First-principles data

Sc_Mo in Mo(100) (site depth 1.4 Å) by rev-vdW-DF2 → height h of Sc above the top atoms of the bare surface -1.30 Å, displacement Δr of Sc from its nominal lattice site 0.14 Å, distance from the scandium atom to its nearest molybdenum neighbor 2.76 Å, Bader effective charge of Sc 1.19 e, greatest distance moved by a host atom 0.58 Å
Sc in place of one Si atom 1.9 Å below the Si-terminated TaSi2(10-12) surface by rev-vdW-DF2 → height h of Sc above the top atoms of the bare surface -1.94 Å, displacement Δr of Sc from its nominal lattice site 0.11 Å, distance from the scandium atom to its nearest silicon neighbor 2.68 Å, distance from the scandium atom to its nearest tantalum neighbor 2.70 Å, Bader effective charge of Sc 1.18 e, greatest distance moved by a host atom 0.24 Å
substitutional Sc at the Cu site 3.5 Å below the Al-terminated θ-CuAl2(001) surface, Sc displaced from the lattice site after relaxation by rev-vdW-DF2 (remark: in this small cell a structure with slid planes lies lower) → height h of Sc above the top atoms of the bare surface -3.02 Å, displacement Δr of Sc from its nominal lattice site 0.98 Å, distance from the scandium atom to its nearest aluminum neighbor 2.74 Å, distance from the scandium atom to its nearest copper neighbor 2.75 Å, Bader effective charge of Sc 1.16 e, greatest distance moved by a host atom 1.14 Å